* Al4BaO7 in Pmn2_1: r2SCAN highest linear electro-optical (Pockels) coefficient 2.57 pm/V, maximum n³r 12.1 pm/V, maximum n³r/ε with ε along the applied field 1.19 pm/V
* Al2V2O7 in C2/c: r2SCAN+U rms displacement of Al along the a axis at 298 K 0.075 angstrom, rms displacement of Al along the b axis at 298 K 0.072 angstrom, rms vibrational amplitude of aluminum in the c direction at 298 K 0.074 angstrom, rms displacement of V along the a axis at 298 K 0.088 angstrom, rms displacement of V along the b axis at 298 K 0.075 angstrom, rms vibrational amplitude of vanadium in the c direction at 298 K 0.083 angstrom
* AlCuLa2S5 in Cmc2_1: r2SCAN electron polaron coupling constant α 1.63, e⁻ polaron binding energy 54 meV, electron polaron mass 1.1 m₀, Fröhlich α (holes) 1.84, polaron binding energy Ep (holes) 62 meV, hole polaron effective mass 1.5 m₀
* Mg2Sn2As3P in C2: r2SCAN and r2SCAN+rVV10 highest linear electro-optical (Pockels) coefficient 4.03 pm/V, maximum n³r 113 pm/V, maximum n³r/ε with ε along the applied field 9.75 pm/V